DFT-r2SCAN gives Al diffusion along the Σ13 (31-40)[0001] symmetric tilt grain boundary in hcp Ru (remark: this method missed its lab check) a migration barrier of the pair of substitutional Al and a vacancy on Ru sites (along [0001]) of 1.57 eV, a migration barrier of the pair of substitutional Al and a vacancy on Ru sites (along [5-720]) of 1.71 eV, a migration barrier of the Al interstitial or interstitialcy (along [0001]) of 1.33 eV and a migration barrier of the Al interstitial or interstitialcy (along [5-720]) of 2.11 eV.

r²SCAN molecular dynamics predicts that one impact of a neutral 25 eV Cl atom on a-Si3N4 with F and NH (rearranged structure) (0° incidence, line of flight 1.77 Å from H located 0.7 Å above the top and 1.30 Å from N located at the top, surface temperature 0 K, depths relative to the host's highest atom, below positive) (remark: one trajectory, not a mean; a learned potential made the glass) has a kinetic energy of the projectile (at 0.8 fs) of 25.21 eV, a kinetic energy of the projectile (at 6.1 fs) of 25.38 eV, a kinetic energy of the projectile (at 11.5 fs) of 25.24 eV, a kinetic energy of the projectile (at 16.9 fs) of 22.88 eV, a kinetic energy of the projectile (at 23.4 fs) of 17.02 eV and a kinetic energy of the projectile (at 31.1 fs) of 6.80 eV.

DFT-r2SCAN gives a Ga atom (bonded to 4 O; 3.69 Å from the defect) at an O vacancy holding one H (charge +1; as H on metal; the missing O was bonded to 2 Ga and 1 Zn; nearest metals Ga at 1.8 Å, Zn at 2.0 Å, Ga at 2.8 Å, Ga at 3.5 Å and Ga at 3.6 Å) in amorphous Ga-Zn oxide (Ga:Zn = 1:1) (remark: such values missed their lab check; a learned potential made the glass; the sign means little, as η is near 1) a quadrupole coupling C_Q of ⁷¹Ga of -10.0 MHz and a field-gradient asymmetry η of 0.97.

DD-PBE0 on HSE06 geometries gives Si-site vanadium adjacent to interstitial F in 4H-carborundum [P63mc] (4H polytype, charge -2, spin 1, on the hexagonal site of Si, about Cs symmetry, nucleus: V with 1 F at 1.92 Å and 4 C at 2.03 to 2.09 Å, part of the defect and with the most spin) (remark: transition-metal guests' couplings missed their lab check; the orbital term is left out, and may be large) an isotropic ⁵¹V hyperfine coupling a of -71.9 MHz and an axial ⁵¹V hyperfine coupling b (A∥ = a + 2b) of 8.28 MHz.

binary-encounter-Bethe (BEB) theory on G0W0 levels//ωB97X-D3(BJ) gives gaseous APTES (name: (3-aminopropyl)triethoxysilane) (remark: not checked against measurements) an electron energy at the peak of the ionization cross section of 77 eV.

LAK on r²SCAN geometries predicts that a Ga atom (bonded to 5 O; 2.44 Å from the defect) at interstitial H (charge -1; as a hydroxyl; nearest metals Ga at 2.4 Å, Ga at 2.5 Å, Ga at 2.5 Å, Ga at 2.7 Å and Ga at 2.8 Å) in amorphous indium gallium oxide with an atomic In:Ga ratio of 1:5 (remark: such values missed their lab check; a learned potential made the glass; metals trap two of the electrons, and in HSE06 such forms are almost never as stable as charge +1) has a quadrupole coupling C_Q of ⁷¹Ga of -25.6 MHz.

LDA on r²SCAN+rVV10 geometries gives erbium substituting for aluminum at the 180-degree domain wall on (11-20) in wurtzite AlN (armchair inversion domain boundary, charge state 0, one defect per 107 Å² of wall area) (remark: not checked against measurements) a binding energy to the wall (positive if they attract) of 0.025 eV and a size of its energy difference between the two domains of 0.000 eV.

ωB97M-V/SMD//B3LYP-D4 predicts that the intermediate in the aqueous cleavage of the Si-Si bond of SiH(SiH3)2-SiH3 (a cluster model of silicon) by HF (4 further explicit waters, etchant at 1 mol/L, associative path; at this point: adduct) has a Si-Si Wiberg bond order (bond to the leaving group) of 0.81, an intrinsic atomic orbital charge on the central Si of 0.34 e, an intrinsic atomic orbital charge on the leaving Si of 0.19 e and a Si-F Wiberg bond order (new bond) of 0.25.

DFT (LDA) predicts that ZrO2:Ga (Pca2₁, 6.25% cation-site substitution, 1.56% of O sites vacant for charge balance) ((001) film, +3% biaxial strain, one Zr30Ga2O63 SQS, lowest-barrier unconstrained switching path found, 32 f.u.) (remark: not checked against measurements; the polar phase is strongly distorted) has a switching barrier of 44.5 meV per formula unit.

BEEF-vdW on rev-vdW-DF2 geometries predicts that an ordered monolayer of the amine C8H19N (R-NH2 → RNH2*, R = octyl) on unpassivated (110) face of rutile-structured GeO2 (surface density 4.2 molecules per nm², 3 in each cell) (remark: not checked against measurements; sensitive to the slab's thickness; not every molecule is bonded to the surface) has a reaction energy per molecule (from the uncoated surface and the gas, negative if favourable) of -1.61 eV.

RPBE//rev-vdW-DF2 predicts that the reaction Ir(EtCp)(CO)2* → Ir(CO)2* + (EtCp)* on Ir(111) precovered with 5.6 NH per nm² (slab cell with a surface area of 1.61 nm²) (remark: the layer has a lower arrangement that the search missed; the barrier may be too high, as the path starts above the reactants' lowest state; the layer rearranges into a higher form than its reference, and a lower one may exist; the search may have missed a lower arrangement of the layer; no saddle, and the path may rise further) has an energy of the proposed path's top relative to the gas-phase reactant of 0.70 eV.

RPBE predicts that a Ge dangling bond (backed by three O) near the interface of GeO2 on Ge(001) (3.7 Å into the amorphous GeO2 from interface 2, total charge 0, reaction: Ge• + H2O → Ge-OH + H) (remark: one path at one site in one model; the released atom ends up bonded, not free; not checked against measurements) has a reverse barrier of 1.56 eV.

DFT-r2SCAN predicts that Ru at the coincidence interface of Mo(110) with Si-terminated 3C-SiC(111) (one solute atom per 0.84 nm², matched at 6:5 surface cells, rotated by 19.5°, SiC strained by 2.3% and 0.2%) (remark: not checked against measurements; an idealized interface, with no sites tried inside the SiC) has a free-surface segregation energy from a substitutional site in bulk Mo (negative if bound) (solute on the Mo fracture surface) of -0.92 eV.

LAK on r²SCAN geometries gives an O atom (bonded to 2 In and 2 Ga; 2.13 Å from the defect) at an O vacancy with one H 3.6 Å away (charge -1; as H on metal; the missing O was bonded to 1 In and 2 Ga; the metals nearest to the vacant site are In at 1.5 Å, Ga at 1.7 Å, In at 2.5 Å, Ga at 3.0 Å and Ga at 3.3 Å) in amorphous In-Ga oxide (In:Ga = 1:2) (remark: such values missed their lab check; a learned potential made the glass; metals trap two of the electrons, and in HSE06 such forms are almost never as stable as charge +1) a quadrupole coupling C_Q of ¹⁷O of 1.18 MHz.

r²SCAN+rVV10 gives the band of the antisymmetric C-H stretch of CH3 bonded to Al and Mo (one mode per cell) at the reacting site after the step AlHMe2 → AlMe2* + H* on Mo(110) with no preadsorbed species (1.1 nm² per periodic cell) (remark: not checked against measurements; the product may have lower forms) an infrared intensity (per cell, field normal to the surface) of 0.0 km/mol.

TASK on r²SCAN+rVV10 geometries predicts that a short-circuited TiN(111)/HfO2(001)/TiN(111) capacitor with a polar Pca2_1 film and Ti-terminated electrodes (thickness: 8 cation planes, electrodes: TiN (B1) strained to the film, model: abrupt single-domain, P reference: cubic fluorite) (remark: the same calculation in r2SCAN+rVV10 missed its lab check; includes any change in the interface's bonding) has a change in the electron barrier on polarization switching (pointing away from the electrode minus toward it) of -0.11 eV.

DFT-r2SCAN gives Nb-site Sc (Sc(Nb)) in Nb4N3 [I4/mmm] (most favorable crystallographically distinct site, rich conditions limited only by the pure elements or spontaneous vacancies, no other intermetallics or compounds included) (remark: not checked against measurements) a solution energy (Nb-rich, Sc from bulk Sc) of -1.82 eV and a solution energy (N-rich, Sc from bulk Sc) of -3.45 eV.

LAK on r²SCAN geometries predicts that an O atom (neighbours In at 2.03 Å (which has 5 O), In at 2.08 Å (4 O), In at 2.16 Å (6 O); 3.38 Å from the defect) at an O vacancy holding one H (charge 0; as H on metal; the missing O was bonded to 3 In; nearest metals In at 2.1 Å, In at 2.1 Å, In at 2.2 Å, In at 3.1 Å and Zn at 3.5 Å) in amorphous indium zinc oxide with an atomic In:Zn ratio of 5:1 (remark: not checked against measurements; a learned potential made the glass; the structure isn't a minimum in HSE06; it may ionize in a larger cell; this form is never the stable one in HSE06) has an isotropic ¹⁷O hyperfine coupling of -61.5 MHz, a principal ¹⁷O hyperfine value (smallest in size) of -42.3 MHz, a principal ¹⁷O hyperfine value (middle in size) of -43.0 MHz and a principal ¹⁷O hyperfine value (largest in size) of -99.1 MHz.

TASK on r²SCAN geometries predicts that heavily silicon-doped AlN (P63mc, 2.78% of the aluminum replaced, 1.3×10²¹ dopant atoms/cm³) (neutral-dopant supercell, cell held at the pristine r2SCAN lattice, mirror-only site symmetry, spin-orbit coupling omitted) (remark: not checked against measurements; another form is close in energy, and other methods may prefer it) has a shift of the valence band edge on doping (aligned at the host's cores) of -0.024 eV, a spectral weight kept by the valence band edge of 98 %, a share of the valence band edge on Si of 0.2 %, a spin splitting of the valence band edge (minority minus majority) of 0.010 eV, a shift of the conduction band edge on doping (aligned at the host's cores) of -0.036 eV and a spectral weight kept by the conduction band edge of 81 %.

DFT-PBEsol gives non-crystalline Rh65Ta35 (structure obtained by quenching the liquid) (remark: a learned potential made the glass) a typical distance from Ta to the nearest Ta of 3.02 Å, a typical distance from Ta to the nearest Rh of 2.51 Å and a typical distance from Rh to the nearest Rh of 2.64 Å.

r²SCAN ΔSCF on r²SCAN+rVV10 geometries predicts that a C atom (bonded to 3 C) of intact adsorbed Ru(EtCp)2 on (100)-oriented Si0.5Ge0.5 with a bare surface (tilted dimers, p(2×2) superstructure) (surface concentration Γ = 0.82 nm⁻²) (remark: its lab check passed, but had no case like this; one random arrangement of the alloy; partly dissociated, with a bond stretched by over 18%; less sure, as electrons probably drifted into a level that the hole pulls down) has a core-level C 1s binding energy (from the vacuum level of the adsorbate-free surface, calibrated to one measured line) of 289.15 eV.

ωB97X-D3(BJ) predicts that the gas-phase ligand exchange Pt(MeCp)(CH3)3 + SiH2I2 → Pt(MeCp)(CH3)2I + SiH2ICH3 has a reaction entropy at 298 K and 1 bar of -3.6 J/(mol K).

DLPNO-CCSD(T)/CBS//B3LYP-D4 plus ωB97M-V/SMD solvation predicts that the aqueous-phase reaction between H2O2 and SiF(OH)2(NHSiH3) forming SiH3(NH2) and SiF(OH)2(OOH) (1 molar in pure water, molecules treated as undissociated, explicit solvent omitted) (remark: checked against only a few measurements) has a Gibbs energy of reaction at 25 °C of -5.8 kJ/mol.

DFT-PBEsol gives (Sc, W) co-doped monoclinic ZrO2 (P21/c) with 12.5% Sc and 6.25% W on the cation sites (zero pressure, one Zr26Sc4W2O64 SQS) a mean static permittivity (at fixed strain) of 21.6, a lowest principal static permittivity (at fixed strain) of 17.4, a middle principal static permittivity (at fixed strain) of 22.5 and a highest principal static permittivity (at fixed strain) of 24.9.